amorphous InGaZnO4 (a-InGaZnO4), Zn atom (bonded to 4 O; 3.04 Å from the defect) at interstitial H (charge -1; as H on metal; nearest metals Zn at 1.6 Å, Zn at 1.7 Å, Zn at 3.0 Å, Ga at 3.1 Å and Zn at 3.2 Å) | LAK on r2SCAN geometries (remark: such values missed their lab check; a learned potential made the glass; usually not the lowest form at this charge) | QCC C_Q for Zn-67 32.8 MHz
amorphous mixed oxide of indium, gallium and zinc in the atomic proportions 1:3:6, Zn atom (with a share of the trapped electrons; neighbours O at 1.99, 2.00 and 2.07 Å; nearest metal Zn at 2.50 Å; 1.88 Å from the defect) at an O vacancy (charge 0; the missing O was bonded to 1 Ga and 3 Zn; nearest metals Zn at 1.5 Å, Zn at 1.6 Å, Zn at 1.9 Å, Ga at 2.6 Å and Zn at 3.1 Å) | HSE06 on r2SCAN geometries (remark: such values missed their lab check; a learned potential made the glass; includes a lasting rearrangement of the glass) | QCC C_Q for Zn-67 -16.8 MHz | asymmetry parameter η of the electric field gradient tensor 0.74
a-InZnO (In:Zn = 1:3), Zn atom (neighbours O at 1.88, 1.99, 2.03 and 2.08 Å; nearest metal Zn at 2.94 Å; 3.68 Å from the defect) at an O vacancy (charge +2; the missing O was bonded to 4 In; nearest metals In at 2.2 Å, In at 2.5 Å, In at 2.6 Å, In at 2.6 Å and Zn at 2.9 Å) | r²SCAN (remark: such values missed their lab check; a learned potential made the glass) | QCC C_Q for Zn-67 -23.0 MHz | asymmetry parameter η of the electric field gradient tensor 0.26
amorphous mixed oxide of indium, gallium and zinc in the atomic proportions 1:1:4, Zn atom (bonded to 4 O; 2.73 Å from the defect) at interstitial H (charge -1; as a hydroxyl; nearest metals Zn at 2.2 Å, Zn at 2.3 Å, In at 2.5 Å, Zn at 2.7 Å and Zn at 2.9 Å) | LAK on r2SCAN geometries (remark: such values missed their lab check; a learned potential made the glass; metals trap two of the electrons, and in HSE06 such forms are almost never as stable as charge +1; includes a lasting rearrangement of the glass) | QCC C_Q for Zn-67 27.6 MHz